Calculations on the (Fe_{Ga} + Si_{Ga}) complex in GaN (charge 0, C1 symmetry, local vibrational mode: the 8th highest of 8, in a phonon gap) with DFT-r2SCAN yield a KE(N)/KE(mode) for N at 1.79 Å from defect Si (3rd highest ratio of 3 such atoms) of 0.03 and a polar angle θ of the displacement relative to c (defect Si) of 77 deg.